First-principles data

Sn3P4 [I-43d], at 20 GPa; PBEsol; volume per atom 16.6 Å³ per atom
AlTaO$_4$ (aluminum tantalum oxide) [I4$_1$md, no. 109], biaxially strained by -1.5% in the (001) plane; PBE; strain along the (001) plane normal 0.987 %